Simulation summary

Compound, Symmetry, Theory, Result
tetragonal Ca₂LaGaO, "P4/mmm, No. 123", DFT-r2SCAN, nearest neighbours (Ca–O) 2.39 Å; nearest neighbours (La–O) 2.52 Å; nearest neighbours (La–Ga) 3.38 Å
C13H9Cl2N5O2S, P-1, r2SCAN+rVV10, nearest neighbours (H–N) 1.03 Å; nearest neighbours (C–H) 1.08 Å; nearest neighbours (N–N) 1.29 Å; nearest neighbours (C–N) 1.31 Å; nearest neighbours (C–C) 1.38 Å; nearest neighbours (O–S) 1.43 Å
tetragonal Ti₂Pt₂Cu, "P4/mbm, No. 127", DFT-r2SCAN, nearest neighbours (Ti–Pt) 2.54 Å; nearest neighbours (Pt–Cu) 2.84 Å
triclinic LiTi₈O₁₆, "P1, No. 1", r2SCAN+U, nearest neighbours (Li–O) 1.84 Å; nearest neighbours (Ti–O) 1.85 Å